Calculated properties

We ran ωB97X-D3(BJ) on gaseous CrOCl⁻ (quintet, anion of: chlorooxochromium) and found that its distance between Cr and O is 1.653 angstrom, its distance between Cr and Cl is 2.313 angstrom and its angle Cl-Cr-O is 141 °. When gaseous CrO (name: chromium monoxide) is calculated with ωB97X-D3(BJ), the distance between Cr and O is 1.597 angstrom. We ran ωB97X-D3(BJ) on gaseous CrO⁻ (sextet, anion of: chromium monoxide) (remark: a ground state's spin is unsure) and found that its distance between Cr and O is 1.665 angstrom. When gaseous CrOCl4 (name: tetrachlorooxochromium) is calculated with ωB97X-D3(BJ), the distance between Cr and O is 1.500 angstrom, the distance from the Cr centre to the nearest ligand Cl atom is 2.147 angstrom, the maximum Cr–Cl distance (central atom to ligand) is 2.292 angstrom, the minimum bond angle θ(Cl–Cr–Cl) is 66 °, the θ_max(Cl–Cr–Cl) is 143 ° and the Cl-Cr-O bond angle (min.) is 106 °. When gaseous CrOF⁺ (triplet, cation of: fluorooxochromium) is calculated with ωB97X-D3(BJ), the distance between Cr and O is 1.500 angstrom, the distance between Cr and F is 1.694 angstrom and the angle F-Cr-O is 132 °. We ran ωB97X-D3(BJ) on gaseous CrOBr2⁺ (doublet, cation of: dibromooxochromium) and found that its distance between Cr and O is 1.499 angstrom, its central atom–ligand distance d(Cr–Br) is 2.191 angstrom, its Br–Cr–Br valence angle is 115 ° and its angle Br-Cr-O is 115 °. We ran ωB97X-D3(BJ) on gaseous CrOCl2⁺ (doublet, cation of: dichlorooxochromium) and found that its distance between Cr and O is 1.496 angstrom, its central atom–ligand distance d(Cr–Cl) is 2.036 angstrom, its Cl–Cr–Cl valence angle is 113 ° and its angle Cl-Cr-O is 113 °. When gaseous CrO2(NEtMe)2 is calculated with PBE0-D3(BJ), the distance from the central Cr to the ligand O atom is 1.563 angstrom, the distance from the central Cr to the ligand N atom is 1.801 angstrom, the central Cr atomic charge from intrinsic atomic orbitals is 1.39 e and the Bader charge of the central Cr atom is 2.06 e. We ran ωB97X-D3(BJ) on gaseous CrOF4⁻ (doublet, anion of: tetrafluorooxochromium) and found that its distance between Cr and O is 1.522 angstrom, its central atom–ligand distance d(Cr–F) is 1.795 angstrom, its minimum bond angle θ(F–Cr–F) is 85 °, its θ_max(F–Cr–F) is 147 °, its F-Cr-O bond angle (min.) is 106 ° and its maximum F-Cr-O angle is 107 °.